DFT results

compound & case & theory & remark & solute segregation energy, referenced to a substitutional site in bulk Cu (negative values favour segregation) [eV] \\
\hline
In at the Σ13 (510) symmetric tilt grain boundary about [001] in fcc Cu & substituted for Cu where the boundary is most open, one solute atom per 0.98 nm² of grain boundary & DFT (r2SCAN) & this method missed its lab check & -1.20 \\